crystal	symmetry	case	functional	remark	result
TaMo3S6Se2	Pm, No. 6	(001)-plane biaxial strain: -2%	optB88-vdW	doubtful	density of states within about 0.4 eV of the Fermi energy 0.269 states/eV per atom
W3C (tritungsten carbide)	Pnma, No. 62	(010)-plane biaxial strain: -2.4%	r2SCAN meta-GGA	-	density of states within about 0.4 eV of the Fermi energy 0.421 states/eV per atom; mean in-plane stress σ_∥ (positive = tensile) -14.50 GPa
TaW2MoS8	Pmm2, No. 25	strained +2.25% in shear between [100] and [001]	r2SCAN+D3(BJ)	-	density of states within about 0.4 eV of the Fermi energy 0.200 states/eV per atom; E_strain 2.525 meV atom⁻¹; tangential stress 1.979 GPa
W3SO12	Pmmm	-	DFT (PBEsol)	-	density of states within about 0.4 eV of the Fermi energy 0.213 states/eV per atom
HfZrTi4N6	C2/m, No. 12	-	r2SCAN meta-GGA	-	density of states within about 0.4 eV of the Fermi energy 0.370 states/eV per atom
Cu15Al4	P4/mmm, No. 123	-	DFT-LDA	-	density of states within about 0.4 eV of the Fermi energy 0.303 states/eV per atom
InAg7O4	C2/m, No. 12	(001)-plane biaxial strain: +1.5%	DFT (PBEsol)	doubtful: the average over energy may be far from the value at the Fermi level itself, and can even change the other way	density of states within about 0.4 eV of the Fermi energy 0.095 states/eV per atom
Cu6SeS5	P3m1, No. 156	P = 4.5 GPa	PBE+D3(BJ)	-	density of states within about 0.4 eV of the Fermi energy 0.315 states/eV per atom